DFT results

oxygen-vacancy–fluorine complex near the interface of an amorphous Al2O3 film on amorphous In3GaZn2O8, 0.6 Å into the amorphous In3GaZn2O8 from interface 2 / r2SCAN meta-GGA (remark: one site in one model; a lower structure may be missing; not checked against measurements) / binding energy (positive if bound) relative to interstitial F 5.9 Å into the amorphous In3GaZn2O8, Fermi level at the VBM of amorphous In3GaZn2O8 2.45 eV / binding energy (positive if bound) relative to interstitial F 5.9 Å into the amorphous In3GaZn2O8, Fermi level at mid-gap of amorphous In3GaZn2O8 2.45 eV / fluorine binding energy with respect to interstitial F 5.9 Å into amorphous In3GaZn2O8 (positive = bound), Fermi level at the conduction-band minimum of amorphous In3GaZn2O8 2.45 eV